Simulation summary

1. ZrO2 (P42/nmc), La on Zr's site, with the pure elements as reservoirs: r2SCAN with HSE06 band edges (remark: not checked against measurements) formation energy with the Fermi level at midgap 1.72 eV, thermodynamically stable charge state at EF = E_VBM + Eg/2 -1 e
2. a-SiO2 with a surface OH coverage of 4.1 per nm², reaction Ru(tmm)(CO)3 → Ru(tmm)(CO)2* + CO (Ru(tmm)(CO)3 = tricarbonyl(trimethylenemethane)ruthenium) at a full inhibitor layer of (tert-butyl)(dimethylamino)dimethylsilane (bound by SiMe2(tBu)(NMe2) + H* → SiC6H15* + C2H7N; 2.1 per nm²), less one molecule per cell,, slab cell with a surface area of 1.45 nm²: ωB97M-V//r2SCAN+rVV10 (remark: not checked against measurements; one patch of a glass that a learned potential made; the slab has a lower form) ETS relative to the separated reactants 0.90 eV, Ea from the adsorbed state 1.65 eV, ΔETS, inhibited minus uninhibited surface, each at its best site 0.06 eV, ΔE, separated reactants → adsorbed products 0.59 eV, E(separated products) − E(separated reactants) 0.80 eV
3. C (No. 227), Na substitutional (NaC), charge state 0, 3 unpaired spins, defect concentration 1e20 cm⁻³, at 300 K in the relaxation time approximation: HSE06 (partly with r2SCAN force constants) + T-matrix and Boltzmann transport (remark: the same calculation in r2SCAN missed its lab check; leaves out scattering by the defect's spin or reorientation; from a small supercell, whose images affect the defect strongly; rough, as an atom is too loosely held to be harmonic) upper cutoff frequency for 50% of the cumulative phonon thermal conductivity 10 THz, phonon mean free path at 50% cumulative thermal conductivity 300 nm
4. gas-phase dissociative ionization e⁻ + ZnH(OMe) → Zn(OMe) + H⁺ + 2 e⁻: B2GP-PLYP-D3(BJ)//ωB97X-D3(BJ) (remark: not checked against measurements) 0 K thermochemical limit for the reaction 16.93 eV
5. gas-phase dissociation Se(OH)(OiPr)⁻ → Se(OH)⁻ + OiPr: ωB97M-V//ωB97X-D3(BJ) (remark: not checked against measurements) energy of dissociation at 0 K 1.48 eV
6. Ge-I, Au substitutional (AuGe), 1×10²⁰ cm⁻³ of defects in the -1 charge state, neglecting phonon-carrier scattering: HSE06 (partly with r2SCAN force constants) + T-matrix and Boltzmann transport (remark: the same calculation in r2SCAN missed its lab check on dopants that give free carriers; rough, as its electronic state depends on the k-points; the force constants are rough) κph at T = 200 K 30.0 W/m·K, κph at T = 400 K 19.6 W/m·K, κph at T = 600 K 14.9 W/m·K
7. polar orthorhombic (Pca21) HfO2 with Y on 6.25% of the cation sites and Nb on 6.25% of the cation sites, (001) film at 0% biaxial strain, one quasi-random Hf28Y2Nb2O64 cell: r²SCAN (remark: not checked against measurements) a-axis length 5.257 Å, unit-cell edge b 5.043 Å, unit-cell edge c 5.072 Å
8. sublimation Al2(tBu)4(CH5N2)2(s) → Al2(tBu)4(CH5N2)2(g) (CH5N2 has SMILES C[N-]N), molecular crystal, P21/c, Z = 2 (primitive cell), ordered model of the disordered structure: r2SCAN-D4//rev-vdW-DF2 (remark: the same calculation in rev-vdW-DF2 missed its lab check on differences between like compounds) static sublimation energy without vibrational contributions 116.1 kJ mol⁻¹, ΔH_sub(298 K) estimated as ΔE_static − 2RT 111.1 kJ mol⁻¹, DFT-D4 dispersion term in the electronic sublimation energy 80.8 kJ mol⁻¹
9. YMgTl (No. 189), r2SCAN-optimized geometry: LAK average Fermi velocity 4.75 ×10⁵ m/s
10. polar Pca2_1 Hf0.5Zr0.5O2(001) slab between the (110) faces of two tungsten electrodes shorted together, 8 cation planes thick, ordered alloy, bcc W strained to fit the film, abrupt single-domain model, polarization counted from cubic fluorite, with 1/2 N added for each outermost cation at its top interface, polarized toward the top interface, planes counted from the interface that the polarization points away from: r2SCAN+rVV10 (remark: not checked against measurements) average Bader charge of the cations in cation plane 1 2.45 e, average Bader charge of the cations in cation plane 2 2.67 e, average Bader charge of the cations in cation plane 3 2.67 e, average Bader charge of the cations in cation plane 4 2.67 e, average Bader charge of the cations in cation plane 5 2.67 e, average Bader charge of the cations in cation plane 6 2.67 e
11. the aqueous cleavage of the In-N bond of In(OH)2(H2O)-NHIn(OH)2(H2O) (a cluster model of InN) by acid hydrolysis with H3O⁺, 3 further explicit waters, etchant at 1 mol/L, hydrolysis: PBE0-D3(BJ)/SMD//B3LYP-D4 (remark: this method missed its lab check; the metal has fewer neighbors than in many solids, so may react far more easily than its film; the metal may hold too few waters; ωB97M-V's barriers on metals are below measured ones; forms with a further bridge, which can be much lower, were left out) Gibbs free energy barrier at 25 °C (largest rise from the reactants or any preceding minimum) 71.8 kJ mol⁻¹, common logarithm of the transition-state theory (TST) rate per bond per second in 1 molar etchant at 25 °C 0.2
12. amorphous In-Ga-Zn oxide (In:Ga:Zn = 4:2:3), Zn atom (neighbours O at 1.94, 1.97 and 1.99 Å; H at 1.70 Å; nearest metal In at 2.97 Å; 1.7 Å from the defect) at an O vacancy holding one H (charge +1; as H on metal; the missing O was bonded to 1 In, 1 Ga and 2 Zn; nearest metals Zn at 1.8 Å, Zn at 2.1 Å, In at 2.5 Å, Ga at 2.9 Å and Zn at 3.4 Å): r²SCAN (remark: such values missed their lab check; a learned potential made the glass) electric quadrupole interaction constant C_Q(⁶⁷Zn) 16.7 MHz, ηQ 0.15
13. TiGe2 (No. 70), γ-line for a rigid shift of 1/2[1-10] on the (001) plane, spacing of the two atomic layers either side of the cut: 2.19 Å, lattice constants in the order b < a < c: RPBE on r2SCAN geometries (remark: not checked against measurements) unstable SFE with out-of-plane relaxation only 1023 mJ/m²
14. reaction SbH2(SiH3)(g) + e⁻ → SbH2(g) + SiH3⁻(g): B2GP-PLYP-D3(BJ)//ωB97X-D3(BJ) (remark: not checked against measurements) 0 K thermochemical limit for the reaction 1.20 eV
15. a-Al2O3 with a surface OH coverage of 7.2 per nm², MoO2Cl2 adsorbed on a full inhibitor layer of hexanethiol (bound by HexSH + OH* → C6H13S* + H2O; 4.5 per nm²), less one molecule per cell,, slab cell with a surface area of 1.11 nm²: r2SCAN+rVV10 (remark: one patch of a glass that a learned potential made; the slab has a lower form) minimum interatomic distance between Cl of the adsorbed molecule and H of the substrate surface 2.53 Å, elevation of the precursor's Mo above the highest non-hydrogen atom of the undisturbed layer -3.5 Å, net Bader charge of the adsorbed molecule -0.09 e
16. bare Ta(110), ordered monolayer of the phosphonic acid C18H39O3P (R-PO(OH)2 → RPO3H* + ½ H2, R = octadecyl), 4.35 molecules per nm², 1 per cell: rev-vdW-DF2 (remark: this kind of calculation missed its lab check) z_max(molecules) − z_max(uncoated surface), excluding H atoms 21.3 Å
17. Si(nPr)(OMe)3 adsorbed on 4H-SiC(0001), with one OH on each top Si atom, coverage 0.56 per nm², intact: r2SCAN+rVV10 (remark: not checked against measurements; an idealized termination) energy of adsorption, negative when adsorption is favorable -0.82 eV
18. gas-phase reaction SiH2Br2 → SiBr2 + H2: r2SCAN-D4//PBE0-D3(BJ) reaction enthalpy change, ΔH_rxn (298 K) 147.4 kJ mol⁻¹
19. adsorbed cyclopentadiene (C5H6) on Rh(111): rev-vdW-DF2 minimum adsorbate–surface C–Rh distance 2.12 Å, max. C-C bond length (adsorbate) 1.53 Å
20. gaseous CFBr2, name: dibromofluoromethyl radical: ωB97M-V//ωB97X-D3(BJ) ionization energy (adiabatic) 7.93 eV
21. reaction Ru(acac)3(g) + 24 H2O(g) → Ru(s) + 15 CO2(g) + 69/2 H2(g), acac: acetylacetonate: rev-vdW-DF2 (remark: this method missed its lab check, putting depositions too far uphill) electronic energy change of the reaction, ΔE 12.68 eV, Gibbs free energy of reaction at 200 °C and 1 bar partial pressure of each gas -6.70 eV, Gibbs free energy of reaction at 300 °C and 1 bar partial pressure of each gas -9.42 eV, Gibbs free energy of reaction at 400 °C and 1 bar partial pressure of each gas -12.24 eV
22. amorphous InGaZnO_x (In/Ga/Zn molar ratio 2/2/1), O atom (bonded to 1 In, 1 Ga and 1 Zn; 3.44 Å from the defect) at interstitial H (charge -1; as H on metal; nearest metals In at 1.8 Å, Ga at 1.9 Å, Zn at 3.3 Å, In at 3.4 Å and In at 3.4 Å): HSE06 on r2SCAN geometries (remark: such values missed their lab check; a learned potential made the glass; usually not the lowest form at this charge; includes a lasting rearrangement of the glass) ¹⁷O QCC (C_Q) 5.32 MHz
23. wurtzite AlN with Lu on 8.33% of the cation sites, (0001) film at -2% biaxial strain, one quasi-random Al44Lu4N48 cell: LDA (remark: not checked against measurements) open-circuit LA velocity along c, vL^D 9.59 km s⁻¹
24. (010) surface of fluorinated β-Ga2O3, 11.6 F atoms/nm², reaction Ga(TMEDA)* + 3 F* → Ga vacancy + GaF3(TMEDA)(g) (TMEDA = tetramethylethylenediamine) at a top Ga atom (originally bonded to 3 F and 2 O), A = 1.37 nm² per surface cell: rev-vdW-DF2//r2SCAN+rVV10 (remark: not checked against measurements; the surface is metastable, as it has a lower form) energy cost of releasing the etch product from the surface into the gas phase 4.34 eV